Calculated properties

Crystal  Space group  Theory  Remark  Result
InYTe3  Cc  DFT-PBE  doubtful  harmonic mean of the directional hole effective masses 0.608 m0
Ca2ScTaO6  Pmm2  DFT-PBE  -  K_0 106 GPa